We ran r²SCAN on a (1 0 1) slab of Ti₅WRu₄ intermetallic (P4/mmm) (film thickness 9.0 Å) and found that its surface energy per unit area is 3.0 J/m^2.
When a (1 1 0) slab of Mg₂TaN₃ (magnesium tantalum nitride) (C2/c) (film thickness 5.0 Å) is calculated with HSEsol (remark: doubtful: it includes the strain energy of another functional's geometry), the surface energy per unit area is 1.5 J/m^2.
We ran HSE on a (0 1 0) slab of Na₂TlAs (sodium thallium arsenide) (P2₁/m) (film thickness 9.1 Å) and found that its surface energy per unit area is 0.4 J/m^2.
We ran DFT-LDA on the (001) surface of CrP4 (C2/c) (10.6 Å film) (remark: doubtful: it includes the strain energy of another functional's geometry) and found that its surface energy per unit area is 1.2 J/m^2.
We ran GGA-PBEsol on a (1 0 0) slab of KFeAs (potassium iron arsenide) (P4/nmm) (film thickness 5.8 Å) and found that its surface energy per unit area is 0.6 J/m^2.
We ran HSE on a (0 0 1) slab of Al₅Se₈ (aluminum selenide) (F4̄3m) (film thickness 15.6 Å) (remark: doubtful: it includes the strain energy of another functional's geometry) and found that its surface energy per unit area is 0.0 J/m^2.
We ran r²SCAN+rVV10 on the (0 1 0) Cu₂ZnSiSSe₃ surface (Cm) (film thickness 3.8 Å) and found that its surface energy per unit area is 0.6 J/m^2.
We ran GGA-PBEsol on a (112̄0) slab of MgS₂ (magnesium sulfide) (R3̄m) (film thickness 3.9 Å) and found that its surface energy per unit area is 0.5 J/m^2.
We ran GGA-PBEsol on the (110) surface of Ba2Cd (I4/mmm) (8.9 Å film) and found that its surface energy per unit area is 0.4 J/m^2.
We ran HSE on the (112̄0) Sc₂SbS surface (R3m) (film thickness 9.3 Å) (remark: doubtful: it includes the strain energy of another functional's geometry) and found that its surface energy per unit area is 0.9 J/m^2.
We ran HSE on the (001) surface of CoCr2Se4 (C2/m) (10.9 Å film) (remark: doubtful: it includes the strain energy of another functional's geometry) and found that its surface energy per unit area is 2.0 J/m^2.
We ran GGA-PBEsol on the (112̄0) ordered In₀.₂Ga₀.₈P surface (R3m) (film thickness 3.9 Å) and found that its surface energy per unit area is 0.6 J/m^2.
When a (101̄0) slab of GdPt₂In intermetallic (P6₃/mmc) (film thickness 3.9 Å) is calculated with GGA-PBEsol, the surface energy per unit area is 1.7 J/m^2.
When a (1 0 0) slab of NiSb₂O₆ (nickel antimonate) (P4₂/mnm) (film thickness 7.0 Å) is calculated with HSE, the surface energy per unit area is 1.3 J/m^2.
When a (1 0 0) slab of WCoNi₂ intermetallic (I4/mmm) (film thickness 7.0 Å) is calculated with GGA-PBEsol, the surface energy per unit area is 3.2 J/m^2.
We ran HSE on the (0 1 0) ordered Sc₀.₅Ga₀.₅N surface (Cm) (film thickness 5.1 Å) and found that its surface energy per unit area is 1.5 J/m^2.
We ran HSE on a (0 0 1) slab of Fe₂Pd₇ intermetallic (Fmmm) (film thickness 11.6 Å) (remark: doubtful: it includes the strain energy of another functional's geometry) and found that its surface energy per unit area is 1.6 J/m^2.
When the (1 0 0) In₂GaAs₂Sb surface (I4̄m2) (film thickness 6.4 Å) is calculated with GGA-PBEsol, the surface energy per unit area is 0.5 J/m^2.
We ran GGA-PBEsol on a (1 1 0) slab of V₃Au₂ intermetallic (I4/mmm) (film thickness 6.5 Å) and found that its surface energy per unit area is 2.0 J/m^2.
We ran PET-MAD-S 1.6 (machine-learned potential) on a (101̄0) slab of Ba₂SrS₃ (barium strontium sulfide) (P3̄m1) (film thickness 3.8 Å) and found that its surface energy per unit area is 0.8 J/m^2.
When the (001) surface of YbAuIn2 (Cmcm) (3.8 Å film) is calculated with MACE-MPA-0 (machine-learned potential), the surface energy per unit area is 0.8 J/m^2.
We ran PET-OMAD-S (machine-learned potential) on a (1 0 0) slab of Ta₈W intermetallic (I4/mmm) (film thickness 9.8 Å) and found that its surface energy per unit area is 2.7 J/m^2.
When a (1 1 0) slab of Ti₂NbPd intermetallic (P4/mmm) (film thickness 4.5 Å) is calculated with r²SCAN+SOC (remark: doubtful: it includes the strain energy of another functional's geometry), the surface energy per unit area is 2.1 J/m^2.
When a (0001) slab of NbCo₂Ni intermetallic (R3̄m) (film thickness 6.2 Å) is calculated with PBEsol+SOC, the surface energy per unit area is 3.1 J/m^2.
When a (1 0 0) slab of Zr₂PdH₂ (zirconium palladium hydride) (I4/mmm) (film thickness 4.7 Å) is calculated with HSE12s+SOC (remark: doubtful: it includes the strain energy of another functional's geometry), the surface energy per unit area is 1.8 J/m^2.
When a (0 0 1) slab of ScAgTe₂ (scandium silver telluride) (P4̄2₁m) (film thickness 18.2 Å) is calculated with GGA-PBEsol, the surface energy per unit area is 0.3 J/m^2.
When the (11-20) surface of BaZrPd2Sb2 (P-3m1) (6.8 Å film) is calculated with WC (remark: doubtful: it includes the strain energy of another functional's geometry), the surface energy per unit area is 1.0 J/m^2.
We ran r²SCAN on a (1 0 0) slab of Pd₂In intermetallic (Pnma) (film thickness 8.4 Å) and found that its surface energy per unit area is 1.3 J/m^2.
We ran EAM (force field) on a (1 0 0) slab of Ti₃AuAl₂ intermetallic (Cmmm) (film thickness 3.9 Å) and found that its surface energy per unit area is 1.2 J/m^2.
We ran r²SCAN+rVV10 on the (110) surface of RuCo4Al5 (P4/mmm) (8.1 Å film) (remark: doubtful: it includes the strain energy of another functional's geometry) and found that its surface energy per unit area is 2.7 J/m^2.
We ran SevenNet-0 (machine-learned potential) on the (100) surface of PtPd8Zn2 (C2/m) (6.7 Å film) and found that its surface energy per unit area is 1.6 J/m^2.
We ran rev-vdW-DF2 on a (1 0 0) slab of CaRuRhC₂ (calcium ruthenium rhodium carbide) (I4̄m2) (film thickness 7.4 Å) (remark: doubtful: it includes the strain energy of another functional's geometry) and found that its surface energy per unit area is 1.7 J/m^2.